Calculations on Be5Zr (P6/mmm) (r2SCAN lattice parameters and atomic positions) with r²SCAN + SOC yield a ρ₀λ product along a (constant mean free path approximation) of 19.2 ×10⁻¹⁶ Ω m², a product of bulk resistivity and electron mean free path for current along c, with constant mean free path of 20.4 ×10⁻¹⁶ Ω m² and a constant-mean-free-path ρλ (harmonic mean over the three principal axes) of 19.6 ×10⁻¹⁶ Ω m². Calculations on monolayer H-MoTe2 on a polar monolayer of CuInP2S6 (√3×√3 on 1×1 cells, rotated by 30°, the polar layer strained to fit, the polar layer's dipole away from H-MoTe2, which lies on its side without the Cu) with HSE06 on r²SCAN+rVV10 geometries (remark: not checked against measurements) yield a theoretical E_gap of 0.96 eV. With PBE0-D3(BJ), we obtain for the gas-phase reaction ReI6 → ReI5 + I (remark: a species has a lower, rearranged form) a d(Re-I) to the leaving ligand in the reactant of 2.893 Å, a summed Wiberg-Mayer bond order to the departing ligand of 0.57, a relaxed stretching force constant of the bond being broken of 21 N/m, a total Bader charge of the departing ligand in the reactant complex of -0.16 e and a non-ZPE-corrected dissociation energy to fragments in their unrelaxed geometries of 96 kJ/mol. Calculations on the reaction N-H* + CoCp2 → N-Co(C5H5)* + CpH (first ligand exchange) on β-Si3N4(0001) substrate with reactive-site densities of 6.0 NH2/nm² and 6.0 NH/nm² (lateral cell area of 1.50 nm²) with rev-vdW-DF2//r²SCAN+rVV10 (remark: r2SCAN+rVV10 missed its lab check on barriers; a spin crossing wasn't calculated) yield a surface reaction barrier from the adsorbed reactant, E_act of 2.00 eV, an apparent activation energy (TS relative to the separated reactants) of 1.54 eV, a reverse barrier from the adsorbed products of 0.36 eV and an overall reaction barrier, maximum energy rise from any state to a subsequent state, including product desorption of 2.14 eV. With transition-state theory on HSE06-D3(BJ)//r²SCAN+rVV10, we obtain for MoO2Cl2 adsorbed on OH-terminated amorphous TiO2 (4.1 OH nm⁻²) (slab cell with a surface area of 1.46 nm²) (remark: not checked against measurements; one patch of a glass that a learned potential made) an activation energy of non-dissociative desorption at 250 °C (Arrhenius) of 1.30 eV, a log10 of the rate coefficient for molecular desorption in s⁻¹ at 150 °C of 3.0, a log10 of the rate coefficient for molecular desorption in s⁻¹ at 250 °C of 5.9, a log10 of the rate coefficient for molecular desorption in s⁻¹ at 350 °C of 7.9 and a log10 of the rate coefficient for molecular desorption in s⁻¹ at 450 °C of 9.4. With TASK, we obtain for interstitial H near the interface of Al2O3 on GaN(0001) (0.6 Å into the amorphous Al2O3 from interface 1, the Ga face, (0001), of GaN against Al2O3, bonded to 1 O at charge +1, bonded to 1 Al at charge -1) (remark: one site in one model; its depth differs with its charge; the same calculation in HSE06 missed its lab check) a U_eff = E(q+1) + E(q−1) − 2E(q) at q = 0 of -4.20 eV. Calculations on the first transition state in the aqueous cleavage of the Si-O bond of Si(OH)2-O in the ring Si(OH)2O(Si(OH)2O)3 (a cluster model of SiO2) by water (3 further explicit waters, in pure water, associative path; at this point: Si-O forms) with ωB97M-V/SMD//B3LYP-D4 yield a WBI of the Si–O bond to the leaving group of 0.64, an IAO charge on the central Si atom of 1.92 e, a leaving O atom charge (IAO) of -1.02 e and a Wiberg bond order (WBO) of the forming silicon–oxygen bond of 0.20. Calculations on gaseous Sn(acac)2 (name: bis(acetylacetonato)tin) with ωB97X-D3(BJ) yield a distance from the Sn centre to the nearest ligand O atom of 2.134 Å, a center-to-ligand d_max(Sn–O) of 2.272 Å, a smallest angle subtended at tin by two bonded oxygen atoms of 77 ° and a largest ∠O–Sn–O of 147 °.